RPBE ΔSCF on r2SCAN+rVV10 geometries gives a surface Ru atom (bonded to 9 Ru, and to W of the adsorbate; 0.1 Å above the adsorbate-free surface's top heavy atom; one of 2 alike) beside the adsorbed product of the step WF4* → WF3* + F* (earlier: WF6 dissociates at its bond to F, then the fragment gives F to the face) on Ru(0001) (clean surface) (adsorbate coverage of 0.99 per nm²) (remark: its lab check passed, but had no case like this; the product may have lower forms) a Ru 3d5/2 core-electron binding energy (CEBE) from EF on a scale anchored to one measured line of 279.71 eV and a Ru 3d5/2 relative binding energy (substrate line set to zero) of -0.29 eV.